Calculated properties

compound & case & theory & remark & result \\
\hline
otherwise H-passivated Si(001)-2×1 surface & reaction SiHCl3(g) → SiCl3* + H* (dissociative adsorption; SiCl3 goes to the Si atom and H to the Ge atom) at the two atoms of one dimer (bare Si and bare Ge), 2.36 nm² cell & r2SCAN+rVV10 & not checked against measurements & adsorption energy of the reactant before it reacts (negative values mean binding) -0.39 eV; energy change on going from the separated reactants to the product -2.19 eV \\
hydroxylated rutile-SnO$_2$(110) carrying 4.7 terminal OH nm⁻² and 4.7 bridging OH nm⁻² & reaction O-H* + InCl3 → O-InCl2* + HCl (first ligand exchange), 1.29 nm² cell & ωB97M-V//r2SCAN+rVV10 & not checked against measurements; sensitive to the slab's thickness & adsorption energy of the reactant before it reacts (negative values mean binding) -1.86 eV; reaction energy at the most stable site found, from separated reactants to separated products -0.75 eV \\
F-covered monoclinic HfO$_2$($\bar{1}$11), 18.3 F atoms/nm² & ligand transfer F* + AlCl3 → Cl* + AlFCl2, which hands Cl to a top Hf atom (originally bonded to 5 F and 3 O), 1.31 nm² cell & r2SCAN+rVV10 & not checked against measurements; the starting site has a lower form; the surface is metastable, as it has a lower form & ΔE$_{ads}$ before reaction (negative if bound) -1.42 eV \\
Si(100)-(2×1), with one Cl on each dimer atom & etch step (*Si)GeCl3 + HCl(g) → *SiH + GeCl4(g) (HCl breaking the last Ge-Si back bond; once the site has reacted with 2 Cl2; Ge in place of the reacting Si atom), 1.18 nm² cell & RPBE//r2SCAN+rVV10 & not checked against measurements; includes the strain of a crowded layer & ΔE$_{ads}$ before reaction (negative if bound) 0.02 eV; ΔE$_r$ from isolated reactants to desorbed products -3.69 eV; energy of the adsorbed product state with respect to the separated reactants -3.53 eV; desorption energy of the volatile product -0.15 eV \\
clean Ag(111) & reaction MoO2Cl2 → MoO2Cl* + Cl* (dissociative adsorption), 1.15 nm² cell & RPBE//r2SCAN+rVV10 & not checked against measurements & adsorption energy of the reactant before it reacts (negative values mean binding) 0.71 eV; energy change on going from the separated reactants to the product 0.71 eV \\
H-terminated 4H-SiC(0001) (one H per surface Si atom) & etch step (*C)SiH3 + H(g) → *C• + SiH4(g) (H• breaking the last Si-C back bond, from the Si side; once the site has reacted with 2 H2), 0.98 nm² cell & HSE06-D3(BJ)//r2SCAN+rVV10 & not checked against measurements; on the hexagonally stacked one of this polytype's two terraces & ΔE$_{ads}$ prior to reaction (< 0 when bound) -0.02 eV \\
amorphous SiO2 with 1.4 free OH per nm² & etch step (*O)3Si(OH) + HCl(g) → (*O)2SiCl(OH) + *OH (HCl breaking the Si-O back bond), at the Si that starts bonded to O at 1.62, O at 1.64, O at 1.64 and O at 1.66 Å, whose 1.66 Å bond breaks, 1.45 nm² cell & HSE06-D3(BJ)//r2SCAN+rVV10 & not checked against measurements; one patch of a glass that a learned potential made; one site of one small amorphous model; the surface is metastable, as it has a lower form & ΔE$_{ads}$ prior to reaction (< 0 when bound) -0.49 eV \\
clean In$_2$O$_3$(111), bixbyite (D5_3) structure & ligand transfer O* + CCl4 → O-CCl3* + Cl*, which hands Cl to a top In atom (originally bonded to 5 O), 1.78 nm² cell & RPBE//r2SCAN+rVV10 & not checked against measurements & ΔE$_{ads}$ before reaction (negative if bound) 0.28 eV \\
β-Si$_3$N$_4$(0001) surface with 6.0 Cl atoms and 6.0 NH groups per nm² & etch step (*N)2(*NH)SiCl + HCl(g) → (*N)2SiCl2···*NH2 (HCl adding across the Si-N back bond (to *NH)), 1.50 nm² cell & HSE06-D3(BJ)//r2SCAN+rVV10 with a CCSD(T) cluster correction & not checked against measurements & ΔE$_{ads}$ prior to reaction (< 0 when bound) -0.16 eV; E$_{rxn}$ (product minus isolated reactants) 1.87 eV \\
clean Re(0001) surface & etch step CH3Cl(g) → CH3 (on 3 Re) + Cl (on 3 Re) (CH3Cl breaking its C-Cl bond), 1.05 nm² cell & r2SCAN+rVV10 & not checked against measurements & ΔE$_{ads}$ before reaction (negative if bound) -0.72 eV; energy change from the separated reactants to the product -3.11 eV \\
fluorinated wurtzite ZnO (10$\bar{1}$0) surface with an F coverage of 11.9 nm⁻² & ligand transfer F* + SiHCl(CH3)2 → H* + SiFCl(CH3)2, which hands H to a top Zn atom (originally bonded to 4 F and 1 O), 1.34 nm² cell & RPBE//r2SCAN+rVV10 & not checked against measurements; the surface is metastable, as it has a lower form & ΔE$_{ads}$ before reaction (negative if bound) 0.48 eV; energy of the separated products relative to the separated reactants, in the most stable surface configuration found -0.50 eV \\
otherwise H-passivated Ge(001)-2×1 surface & reaction Si4H10(g) → Si2H5* + Si2H5* (dissociative adsorption) at the two atoms of one dimer (bare Ge and bare Ge), 2.56 nm² cell & HSE06-D3(BJ)//r2SCAN+rVV10 with a ωB97M-V cluster correction & not checked against measurements & adsorption energy of the reactant before it reacts (negative values mean binding) -0.84 eV; energy change on going from the separated reactants to the product -2.61 eV \\
α-AlF3(11-20) & ligand transfer F* + HCl → Cl* + HF, which hands Cl to a top Al atom (originally bonded to 5 F), 1.39 nm² cell & RPBE//r2SCAN+rVV10 & not checked against measurements & ΔE$_{ads}$ before reaction (negative if bound) -0.25 eV; ΔE$_r$ from isolated reactants to desorbed products 0.37 eV; energy of the adsorbed product state with respect to the separated reactants -0.28 eV; desorption energy of the volatile product 0.66 eV \\
bare amorphous InGaZnO$_4$ surface & etch step CH3F(g) → CH3 (on 1 O) + F (on 1 In and 1 Zn) (CH3F breaking its C-F bond), 1.16 nm² cell & HSE06-D3(BJ)//r2SCAN+rVV10 & not checked against measurements; one patch of a glass that a learned potential made & ΔE$_{ads}$ before reaction (negative if bound) -0.75 eV; energy change from the separated reactants to the product -0.40 eV \\
pristine (001) facet of anatase TiO$_2$ & etch step CHF3(g) → CF2 (near the surface, with no covalent bond to it) + F (on 1 Ti) + H (on 1 O) (CHF3 breaking its C-F bond), 1.28 nm² cell & RPBE//r2SCAN+rVV10 & not checked against measurements & ΔE$_{ads}$ before reaction (negative if bound) 0.09 eV; energy change from the separated reactants to the product 0.43 eV \\
hydroxylated alpha-Al$_2$O$_3$ (0001) surface with 15.3 bridging OH groups per square nanometre & reaction O-H* + SiCl4 → O-SiCl3* + HCl (first ligand exchange), 1.37 nm² cell & r2SCAN+rVV10 & not checked against measurements & adsorption energy of the reactant before it reacts (negative values mean binding) -0.45 eV; reaction energy after desorption of the gaseous product, relative to the separated reactants -0.35 eV; reaction energy at the most stable site found, from separated reactants to separated products -0.50 eV \\
otherwise H-passivated Ge(001)-2×1 surface & reaction Ge2H6(g) → GeH3* + GeH3* (dissociative adsorption; GeH3 goes to the Sn atom and GeH3 to the Ge atom) at the two atoms of one dimer (bare Ge and bare Sn), 2.56 nm² cell & r2SCAN+rVV10 & not checked against measurements & adsorption energy of the reactant before it reacts (negative values mean binding) -0.57 eV; energy change from the separated reactants to the product, at the best site located -1.86 eV \\
bare In0.5Ga0.5As(110) & etch step HCl(g) → Cl (on 1 Ga) + H (on 1 As) (HCl splitting its H-Cl bond, starting over Ga and As), 1.46 nm² cell & RPBE//r2SCAN+rVV10 & not checked against measurements; the alloy is an ordered stand-in & ΔE$_{ads}$ prior to reaction (< 0 when bound) -0.02 eV; E$_{rxn}$ (product minus isolated reactants) -0.56 eV; energy of the same dissociation (from the separated reactants to its lowest product found, which may be bonded otherwise than in the equation) -0.75 eV \\
H-covered (0001) surface of In$_{0.25}$Ga$_{0.75}$N & reaction Mg(C5H5)2(g) + H* → MgC5H5* + C5H6(g) (exchange with a surface group; the molecule's C atom bonds to the surface group's H atom, and the rest of the molecule stays on the surface) at a surface Ga atom, H on three top atoms in four, 1.11 nm² cell & RPBE//r2SCAN+rVV10 & not checked against measurements; one random arrangement of the alloy & adsorption energy of the reactant before it reacts (negative values mean binding) 0.27 eV; reaction energy after desorption of the gaseous product, relative to the separated reactants 0.89 eV; pre-desorption reaction energy, from separated reactants to adsorbed products 1.23 eV; desorption energy of the gas-phase product -0.34 eV \\
clean, fully strained Si$_{0.25}$Ge$_{0.75}$(001)-2×1, lattice-matched in plane to Si (strain −3.0%) & reaction GeH4(g) → GeH3* + H* (dissociative adsorption) at the two atoms of one dimer (bare Si and bare Si), 2.36 nm² cell & RPBE//r2SCAN+rVV10 & not checked against measurements; one random arrangement of the alloy & adsorption energy of the reactant before it reacts (negative values mean binding) 0.18 eV; energy change from the separated reactants to the product, at the best site located -1.64 eV \\
H-covered GaN(000-1) & reaction Al(CH3)3(g) + H* → Al(CH3)2* + CH4(g) (exchange with a surface group; the molecule's C atom bonds to the surface group's H atom, and the rest of the molecule stays on the surface) at a surface N atom, H on three top atoms in four, 1.05 nm² cell & RPBE//r2SCAN+rVV10 & not checked against measurements & adsorption energy of the reactant before it reacts (negative values mean binding) -0.97 eV; reaction energy after desorption of the gaseous product, relative to the separated reactants -0.96 eV; pre-desorption reaction energy, from separated reactants to adsorbed products -0.90 eV; desorption energy of the gas-phase product -0.06 eV \\
(10$\bar{1}$0) face of AlN with no preadsorbed species & etch step CH3Cl(g) → CH3 (on 1 Al and 1 N) + Cl (on 1 Al) (CH3Cl breaking its C-Cl bond), 0.93 nm² cell & RPBE//r2SCAN+rVV10 & not checked against measurements & ΔE$_{ads}$ prior to reaction (< 0 when bound) -0.39 eV; E$_{rxn}$ (product minus isolated reactants) -1.83 eV \\
fluorinated bixbyite Y$_2$O$_3$(111), F areal density 3.1 × 10¹⁴ cm⁻² & ligand transfer F* + SiCl2(CH3)2 → Cl* + SiFCl(CH3)2, which hands Cl to a top Y atom (originally bonded to 3 O and 3 F), 1.94 nm² cell & ωB97M-V//r2SCAN+rVV10 & not checked against measurements & ΔE$_{ads}$ before reaction (negative if bound) -0.81 eV; ΔE$_r$ from isolated reactants to desorbed products -0.48 eV; energy of the adsorbed product state with respect to the separated reactants -1.40 eV; desorption energy of the volatile product 0.92 eV \\